Calculated properties

According to LDA, rhombohedral AuCuF<sub>6</sub> in No. 148 (remark: doubtful: it relaxed to a cell whose proportions differ from the given one's by over 8%) has a min. optical phonon freq. at Γ (imag. as negative) of 66.32 1/cm.
According to DSH, trigonal Ga<sub>2</sub>AlAs<sub>3</sub> in No. 156 has a computed energy band gap of 1.7 eV.
At the PBEsol level, monoclinic Ca<sub>3</sub>La<sub>3</sub>AsP<sub>2</sub>S<sub>3</sub> in No. 8 shows a longitudinal sound speed in the polycrystalline material of 5.215 km/s, a transverse wave speed c<sub>T</sub> in a polycrystalline solid of 3.036 km/s and a Debye characteristic temperature from elastic data of 341.8 K.
At the WC level, trigonal Ga<sub>3</sub>AlP<sub>2</sub>Sb<sub>2</sub> in No. 156 shows a DOS near E<sub>F</sub> (about ±0.2 eV) of 0.045 states/eV per atom.
According to LDA, tetragonal NbIrCo<sub>2</sub> in No. 123 (-1.6% isotropic strain within the (110) plane) has a mean atomic volume of 12 Å³ per atom.
At the revTPSS level, cubic ZrTaMo<sub>2</sub> in No. 225 shows an enthalpy of formation of 0.0 eV atom⁻¹.
According to HSE06, monoclinic Cd<sub>2</sub>ICl<sub>5</sub> in No. 5 has an enthalpy of formation of -0.9 eV atom⁻¹.
At the PBEsol level, orthorhombic GaAl<sub>4</sub>As<sub>4</sub>Sb in No. 44 shows an enthalpy of formation of -0.3 eV atom⁻¹.